DFT results

Crystal & Space group & System & Theory & Remark & Result \\
\hline
Ag$_{4}$Ni$_{4}$Mg & I4/mmm, #139 & - & SevenNet-l3i5 (machine-learned potential) & - & G$_{VRH}$ 34.47 GPa; polycrystalline Young's modulus (Hill) 94.15 GPa; second-order elastic constant C$_{11}$ 164.6 GPa; second-order elastic constant C$_{12}$ 72.74 GPa; second-order elastic constant C$_{13}$ 108.8 GPa; second-order elastic constant C$_{33}$ 144.4 GPa \\
Sr5Si4 & C2/m & (010) surface, 9.6 Å film & HISS & doubtful: it includes the strain energy of another functional's geometry & surface energy γ 0.88 J/m^2 \\
Ru$_{7}$Zr$_{4}$Ge$_{6}$ & Im$\bar{3}$m, #229 & neutral vacant Ru site (12-fold site), 34-atom simulation cell & HSEsol & - & electronic density of states near the Fermi level (within about 0.4 eV) 0.339 states/eV per atom \\
Zn$_{5}$Cd$_{2}$MgO$_{8}$ & Pm, #6 & neutral vacant Zn site (site 2 of 5), 32-atom simulation cell & r2SCAN+D3(BJ) & - & calculated widest band gap in the vicinity of the Fermi level 0.972 eV; calculated HOMO-LUMO gap 0.000 eV \\
WBaO$_{4}$ & C2/c, #15 & Si incorporated on the O sublattice, 1 out of 16 & HSE06 & - & unit-cell parameter c 13.77 Å; average distance from the dopant atom to the nearest neighboring atom 1.805 Å; change in average atomic volume 5.272 % \\
Sr$_{2}$BaS$_{3}$ & P$\bar{3}$m1, #164 & - & HSE06 & - & calculated widest band gap in the vicinity of the Fermi level 3.258 eV; calculated HOMO-LUMO gap 3.258 eV \\
MoW & P4/nmm, #129 & - & EAM (force field) & - & mean atomic volume 15.8 A^3/atom \\
InMg$_{2}$SbO$_{6}$ & R3, #146 & Bi incorporated on the Sb sublattice, Bi doping level: 25% & DD-PBE0 & - & calculated widest band gap in the vicinity of the Fermi level 4.465 eV; calculated HOMO-LUMO gap 4.465 eV \\
Cd$_{2}$YSbO$_{6}$ & R3, #146 & neutral vacant Sb site, 40-atom simulation cell & DD-r2SCANH & - & calculated HOMO-LUMO gap 2.024 eV; total spin moment per cell 5 μB; maximum atom-resolved spin moment 0.859 μB \\
Ca2Ir4ZnGe3 & C222 & Si substituting for Ge (5-fold site), 1 in 9 & HSE06 & - & energy of substitution -0.83 eV \\
Ga$_{2}$MgS$_{2}$Se$_{2}$ & P1, #1 & - & mBJ & - & calculated energy band gap 3.37 eV \\
RhCaP & I4$_{1}$md, #109 & - & HSE06 & - & calculated energy band gap 0.00 eV \\
MoTi (001) & Pmmn, #59 & 8.9 Å slab & HSE06 & doubtful: it includes the strain energy of another functional's geometry & surface energy γ 2.42 J/m^2 \\
GaIr$_{2}$Sr$_{2}$Ge & P4mm, #99 & Zn incorporated on the Ge sublattice, 1 out of 4 & r2SCAN+SOC & - & electronic density of states near the Fermi level (within about 0.4 eV) 0.405 states/eV per atom \\
CoVSi & P6$_{3}$mc, #186 & - & r2SCAN & - & lattice parameter a 3.846 Å; unit-cell parameter c 5.686 Å; mass density 6.290 g/cc; mean distance to the closest neighbouring atom 2.320 Å; shortest nearest-neighbor distance 2.284 Å \\
PtIrBaO$_{6}$ & P312, #149 & - & OFR2 & - & electronic density of states near the Fermi level (within about 0.4 eV) 0.416 states/eV per atom; spin polarization ratio near the Fermi energy -4.01 %; maximum atom-resolved spin moment 1.175 μB \\